Simulation summary

With r²SCAN ΔSCF on r²SCAN+rVV10 geometries, we obtain for a Si atom (in Cl5Si2; bonded to 2 Cl and Si, and to S of the surface) of the adsorbed product of the step S-H* + Si2Cl6 → S-Si(SiCl3)Cl2* + HCl (SiCl3 = trichlorosilyl) on zb-ZnS(110) with one H₂S per outermost Zn, 1/3 dissociated into SH + H (coverage = 0.82/nm2) (remark: not checked against measurements; the surface is metastable, as it has a lower form; the product may have lower forms) a ΔEB(Si 2p3/2) relative to Si coordinated by 3 Cl and one Si in Si₂Cl₆ gas of -2.22 eV, an initial-state Si 2p3/2 CLS vs. Si with 3 Cl and one Si as nearest neighbors in Si₂Cl₆ vapor of -0.83 eV and a core-hole screening contribution to the Si 2p3/2 binding energy shift with respect to Si bound to 3 Cl and another Si in gaseous Si₂Cl₆ of -1.39 eV. Calculations on a Si atom (bonded to 4 H, and to 3 Ru of the surface) of intact adsorbed SiH3 on Ru(0001) with one fcc-bound H atom per top-layer Ru atom (coverage = 0.99/nm2) with r²SCAN ΔSCF on r²SCAN+rVV10 geometries (remark: not checked against measurements; a bond of the surface opens) yield a XPS chemical shift of Si 2p3/2 vs. Si bonded to 4 H in SiH₄(g) (adsorbate-free surface work function added) of -2.12 eV, a silicon 2p3/2 chemical shift (initial-state part, relative to silicon bonded to 4 H in SiH₄ vapour, after adding the work function of the surface without adsorbates) of 1.26 eV and a final-state (FS) term of the Si 2p3/2 CLS (ref. Si bound to 4 H in SiH₄ gas, adsorbate-free surface WF added) of -3.38 eV. Calculations on a Si atom (in C6H18N3Si; bonded to 3 N, and to 2 Pd of the surface) of reacted SiH(NMe2)3 (split into C6H18N3Si (on Pd) and H (on Pd)) on bare Pd(111) slab (coverage = 0.95/nm2) with PBEsol ΔSCF on r²SCAN+rVV10 geometries (remark: not checked against measurements; other products may be lower) yield a core-level Si 2p3/2 binding-energy shift (relative to Si bonded to H and 3 N in gaseous SiH(NMe2)3, after adding the adsorbate-free surface's work function) of 0.13 eV. With r²SCAN ΔSCF on r²SCAN+rVV10 geometries, we obtain for a Si atom (in H2ISi; bonded to 2 H and I, and to O of the surface) of reacted SiH2I2 (split into H2ISi (on O and Ti) and I (on Ti)) on pristine anatase TiO₂(101) (coverage = 0.86/nm2) (remark: not checked against measurements; other products may be lower) a Si 2p3/2 BE shift relative to gas-phase SiH₂I₂ (Si bonded to 2 H and 2 I) of -0.98 eV, a ΔEB(Si 2p3/2), initial-state part (vs. Si bound to 2 H and 2 I in gas-phase SiH₂I₂) of 0.03 eV and a final-state component of the Si 2p3/2 CLS vs Si bonded to 2 H and 2 I in SiH₂I₂(g) of -1.01 eV.